First-principles data

1. Ba16Mn7ZrO32 (space group C2/m): r²SCAN+U (remark: the magnetic order is undecided) magnetization M 0.05 μB/atom
2. PbY5Te4 (space group I4/m): r2SCAN meta-GGA modulus of rigidity 33 GPa, Young's modulus 83 GPa